First-principles data

TiTaRu2 [Fm-3m], (331) surface by PBEsol -> work function 4.17 eV
RhAlSr2O6 [No. 186], (21-30) facet by r2SCAN -> work function 5.21 eV
Mo2B [No. 87], (310) facet by r2SCAN -> work function 4.43 eV
Ni5CoSi2 [No. 123], (110) facet by r2SCAN -> work function 4.60 eV
Ta2N [No. 162], (0001) facet by r2SCAN -> work function 4.85 eV
AlB2-type ScB2 [No. 191], (0001) facet by r2SCAN -> work function 3.26 eV; vs experiment: ScB2 (P6/mmm): work function = 2.9 eV (Richardson constant 4.6, thermionic emission)
HfTaAu [P4/nmm], (001) surface by r2SCAN -> work function 4.66 eV
LiPtAl2 [Fm-3m], (221) surface by r2SCAN -> work function 3.78 eV